Simulation summary

YPbSnGe (space group Cmcm), (010) surface; r2SCAN meta-GGA; E$_{vac}$ − E$_{F}$: 4.20 eV
Y3ScO6 (space group Ia-3); HSE06 hybrid DFT; ΔH$_{f}$: -3.70 eV atom⁻¹
rhombohedral Zr$_{15}$Sc$_{4}$N$_{20}$ (space group R$\bar{3}$m), (0001) facet; r2SCAN meta-GGA; surface energy per unit area: 0.28 J/m²
cubic Bi$_{3}$Sb$_{5}$O$_{12}$ (space group I$\bar{4}$3m); r2SCAN+rVV10; volumetric mass density: 7.19 g/cm3; cohesive energy of the solid: 4.20 eV atom⁻¹
tetragonal RuHf$_{31}$O$_{64}$ (space group P$\bar{4}$2m); r2SCAN meta-GGA; ΔH$_{f}$: -3.66 eV atom⁻¹
KAu3Hf2O6 (space group C2/m); r2SCAN meta-GGA; volume: 15.7 A^3/atom
orthorhombic ReCaB$_{4}$ (space group Pbam); r2SCAN meta-GGA; bulk modulus B: 210 GPa
rhombohedral WRbF$_{6}$ (space group R$\bar{3}$); r2SCAN meta-GGA; ΔH$_{f}$: -2.96 eV atom⁻¹; vs measured: WRbF6 (phase not stated): formation enthalpy -2236 kJ/mol (single crystal)
Pd$_{2}$Gd$_{2}$O$_{7}$ pyrochlore, (110) facet; r2SCAN meta-GGA; IP: 5.56 eV
tetragonal ZrLuN$_{2}$ (space group P4/nmm); r2SCAN meta-GGA; bulk modulus B: 222 GPa
TlCu12In6Al5S24 (space group C2); DD-r2SCANH with spin-orbit coupling; theoretical bandgap: 1.73 eV
Ba6Mg2Bi (space group P-62m); r2SCAN+rVV10; volume: 48.7 A^3/atom